Simulation summary

Formula  Case  Theory  Remark  Surface excess stress per side of the slab, parallel to the 7.13 Å cell axis (negative if compressive) [N/m]  Surface excess stress per side of the slab, at right angles to the 7.13 Å cell axis (negative if compressive) [N/m]  Absolute excess shear stress per surface along the 7.13 Å lattice vector [N/m]
substrate-free HfO$_2$ film 5 cation layers thick, cut parallel to the (111) plane of the cubic Fm-3m crystal  with 4 H2O taken up on each face per 44 Å² cell  r2SCAN+rVV10  not checked against measurements; the film left that phase as it relaxed, and what it became depends on the search  -0.94  0.40  0.00